{"formula": "intermetallic Zr6Co2Pd", "sg": "Immm", "xc": "DFT (r2SCAN)", "volume [Å³/atom]": 19.3}
{"formula": "uranium ruthenium carbide U2RuC2", "sg": "I4/mmm", "xc": "DFT (r2SCAN)", "absorption of a small sphere in water (400 to 700 nm) [μm²/μm³]": 12, "absorption of a small sphere in water (700 to 1350 nm) [μm²/μm³]": 3.9}
{"formula": "tin molybdenum fluoride SnMoF6", "sg": "C2/m", "xc": "r2SCAN+U", "electron effective mass [m_e]": 15.00}
{"formula": "La2FeCoSi2", "sg": "P-4m2", "xc": "DFT (r2SCAN)", "nearest neighbours (Co–Si) [Å]": 2.34, "nearest neighbours (Fe–Si) [Å]": 2.34, "nearest neighbours (La–Fe) [Å]": 3.03}
{"formula": "HfFe4In", "sg": "F-43m", "xc": "r2SCAN with spin–orbit coupling", "spin magnetisation [T]": 1.19}
{"formula": "ZnNiSnO(PO4)2", "sg": "Pnma", "xc": "hybrid DFT (HSE06)", "theoretical least direct gap [eV]": 4.30, "theoretical band gap with spin-orbit coupling [eV]": 4.30}
{"formula": "intermetallic V3MoAl", "sg": "P-1", "xc": "DFT (r2SCAN)", "electrons per atom (filled shells, V 3d)": 3.9, "band centre from the Fermi level (filled shells, V 3d) [eV]": -1.51, "electrons per atom (filled shells, Mo 4d)": 5.4, "band centre from the Fermi level (filled shells, Mo 4d) [eV]": -2.46, "electrons per atom (filled shells, Al 3p)": 2.4, "band centre from the Fermi level (filled shells, Al 3p) [eV]": -3.24}
{"formula": "palladium zirconium telluride Pd2ZrTe4", "sg": "Cmcm", "xc": "DFT (r2SCAN)", "interband ε2 (3 eV)": 12, "interband ε2 (5 eV)": 5.6}
{"formula": "Ta4S9Br8", "sg": "I4mm", "xc": "r2SCAN+rVV10", "distance to the next valence band [eV]": 0.61}
{"formula": "intermetallic YCoRu2Ga4", "sg": "R-3m", "xc": "DFT (r2SCAN)", "bulk modulus [GPa]": 125}
{"formula": "CaCoP2O7", "sg": "P21/c", "xc": "hybrid DFT (HSE06)", "theoretical least direct gap [eV]": 5.02}
{"formula": "lithium indium protactinium selenide LiInPaSe3", "sg": "P21/m", "xc": "r2SCAN+rVV10", "volume [Å³/atom]": 28.0}
{"formula": "barium iron hafnium oxide Ba3Fe2HfO9", "sg": "P-3m1", "xc": "r2SCAN+U", "log moment slope with log volume": 0.37, "hydrostatic bulk modulus [GPa]": 151}
{"formula": "PmTb3S6", "sg": "P21/m", "xc": "r2SCAN shifted to the HSE06 gap", "remark": "4f levels left out", "theoretical onset above band gap [eV]": 0.62, "onset of direct absorption at 10 per μm [eV]": 3.69, "direct absorption at 589 nm [per μm]": 0.036, "efficiency of an ideal solar cell 0.5 μm thick by direct absorption [%]": 10.2}
{"formula": "lithium gold oxide Li3AuO2", "sg": "P42/mnm", "xc": "DFT (r2SCAN)", "electron density of states mass [m_e]": 2.9, "effective density of conduction states at 300 K [per cm³]": 1.3e+20, "distance to the next conduction band [eV]": 0.00, "hole mass [m_e]": 3.1, "hole density of states mass [m_e]": 4.3, "effective density of valence states at 300 K [per cm³]": 2.3e+20}
{"formula": "Y2VMoSi2C", "sg": "Cm", "xc": "DFT (r2SCAN)", "formation energy [eV/atom]": -0.70}